crystal & system & functional & remark & result \\
\hline
Ir(111), with a quarter layer of O in fcc hollows (2×2) & Si atom (in Cl3Si; bonded to 3 Cl, and to O of the surface) of reacted Si2Cl6 (split into Cl2Si (on Ir and O), Cl3OSi (with O from the slab, on Ir) and Cl (on Ir)), coverage 0.98 per nm² & RPBE ΔSCF on r2SCAN+rVV10 geometries & its lab check passed, but had no case like this; other products may be lower & binding energy of the Si 2p3/2 photoemission line (zero at the Fermi level, calibrated using one measured line) 102.91 eV \\
clean (001)-oriented C54 TiSi2 surface & surface Si atom (bonded to 2 Si and 5 Ti; 2.2 Å below the surface's top heavy atom; one of 16 alike) & r2SCAN ΔSCF on r2SCAN+rVV10 geometries & its lab check passed, but had no case like this; the thin slab distorts; the surface is metastable, as it has a lower form & binding energy of the Si 2p3/2 photoemission line (zero at the Fermi level, calibrated using one measured line) 99.11 eV; E_B(Si 2p3/2) − E_B(substrate Si 2p3/2) 0.14 eV; initial-state term of ΔE_B(Si 2p3/2) relative to the substrate line 0.15 eV; final-state term of ΔE_B(Si 2p3/2) relative to the substrate peak -0.01 eV \\
pristine Ru(0001) & Si atom (in C4H12N2Si; bonded to 2 N, and to 2 Ru of the surface) of reacted SiH2(NMe2)2 (split into C4H13N2Si (on Ru) and H (on Ru)), 0.99 nm⁻² coverage & RPBE ΔSCF on r2SCAN+rVV10 geometries & its lab check passed, but had no case like this; other products may be lower & binding energy of the Si 2p3/2 photoemission line (zero at the Fermi level, calibrated using one measured line) 100.11 eV \\
H-terminated Si(100)-(2×1) (one H per dimer atom) & surface Si atom (bonded to 3 Si, and to O of the adsorbate; level with the adsorbate-free surface's top heavy atom) beside reacted hexafluoroacetylacetone (enol) (turned into C5H3F6O2 (with H from the slab, on Si)), 0.85 nm⁻² coverage & r2SCAN ΔSCF on r2SCAN+rVV10 geometries & its lab check passed, but had no case like this; other products may be lower & Si 2p3/2 XPS binding energy referred to the vacuum level of the surface before adsorption and calibrated to a single measured peak 104.90 eV; E_B(Si 2p3/2) − E_B(substrate Si 2p3/2) 1.05 eV; initial-state term of ΔE_B(Si 2p3/2) relative to the substrate line 0.72 eV; final-state term of ΔE_B(Si 2p3/2) relative to the substrate peak 0.33 eV \\
gaseous trimethoxy(phenyl)silane (SiPh(OMe)3) & Si atom (bonded to 3 O and C), free molecule & r2SCAN ΔSCF on r2SCAN+rVV10 geometries & - & Si 2p3/2 core-electron binding energy (CEBE) relative to vacuum after calibration to a single measured line 107.12 eV; silicon 2p3/2 core-electron binding energy shift (ΔCEBE) from Si bonded to 4 H in gaseous SiH4 0.02 eV; initial-state contribution to the silicon 2p3/2 chemical shift from silicon with 4 bonded hydrogen neighbours in SiH4 vapour 0.45 eV; screening contribution to the Si 2p3/2 binding energy shift with respect to Si bound to 4 H atoms in gaseous SiH4 -0.43 eV \\
bare RuAl(110) & Si atom (bonded to 4 I, and to Al of the surface) of intact adsorbed SiI4, coverage 1.00 per nm² & RPBE ΔSCF on r2SCAN+rVV10 geometries & its lab check passed, but had no case like this; at best metastable, as a reacted form is lower & binding energy of the Si 2p3/2 photoemission line (zero at the Fermi level, calibrated using one measured line) 100.40 eV \\
low-cristobalite SiO2 (101) facet terminated by single silanols at 4.9/nm² & surface Si atom (bonded to 3 O, and to S of the adsorbate; 1.8 Å below the adsorbate-free surface's top heavy atom) beside the adsorbed product of the step OH* + EtSH → SEt* + H2O, 0.61 nm⁻² coverage & PBEsol ΔSCF on r2SCAN+rVV10 geometries & its lab check passed, but had no case like this; the product may have lower forms & Si 2p3/2 XPS binding energy referred to the vacuum level of the surface before adsorption and calibrated to a single measured peak 108.14 eV; E_B(Si 2p3/2) − E_B(substrate Si 2p3/2) -0.26 eV \\
Si-terminated bare CoSi2(111) surface (outermost trilayer Si-Co-Si) & surface Si atom (bonded to 3 Co and 3 Si, and to Br of the adsorbate; level with the adsorbate-free surface's top heavy atom) beside reacted HBr (split into Br (on Co and Si) and H (on Co)), 0.91 nm⁻² coverage & PBEsol ΔSCF on r2SCAN+rVV10 geometries & its lab check passed, but had no case like this; other products may be lower & binding energy of the Si 2p3/2 photoemission line (zero at the Fermi level, calibrated using one measured line) 99.62 eV; E_B(Si 2p3/2) − E_B(substrate Si 2p3/2) 0.05 eV \\
bare, unpassivated NiSi(010) (space group No. 62, Pnma setting, b shortest) & surface Si atom (bonded to 4 Ni and Si, and to N and Si of the adsorbate; 0.1 Å above the adsorbate-free surface's top heavy atom) beside intact adsorbed SiH3(NiPr2), 0.89 nm⁻² coverage & PBEsol ΔSCF on r2SCAN+rVV10 geometries & its lab check passed, but had no case like this; the thin slab distorts; the surface is metastable, as it has a lower form & binding energy of the Si 2p3/2 photoemission line (zero at the Fermi level, calibrated using one measured line) 100.30 eV; E_B(Si 2p3/2) − E_B(substrate Si 2p3/2) 0.53 eV \\
hydroxylated α-Al2O3(0001) surface with 15.3 bridging OH groups per nm² & Si atom (bonded to 4 F, and to O of the surface) of intact adsorbed SiF4, 0.73 nm⁻² coverage & PBEsol ΔSCF on r2SCAN+rVV10 geometries & its lab check passed, but had no case like this; a bond of the surface opens & Si 2p3/2 XPS binding energy referred to the vacuum level of the surface before adsorption and calibrated to a single measured peak 108.07 eV \\
bare amorphous InGaZnO4 & Si atom (in Cl5Si2; bonded to 2 Cl and Si, and to O of the surface) of reacted Si2Cl6 (split into Cl5Si2 (on O and Zn) and Cl (on Ga)), coverage 0.86 per nm² & PBEsol ΔSCF on r2SCAN+rVV10 geometries & its lab check passed, but had no case like this; one small patch, and a learned potential made the glass; other products may be lower & Si 2p3/2 XPS binding energy referred to the vacuum level of the surface before adsorption and calibrated to a single measured peak 108.05 eV \\
pristine W(110) & Si atom (in SiH; bonded to H, and to 4 W of the surface) of reacted SiH2Cl2 (split into SiH2 (on W) and 2 × Cl (on W)), 0.88 nm⁻² coverage & RPBE ΔSCF on r2SCAN+rVV10 geometries & its lab check passed, but had no case like this; other products may be lower & binding energy of the Si 2p3/2 photoemission line (zero at the Fermi level, calibrated using one measured line) 99.42 eV \\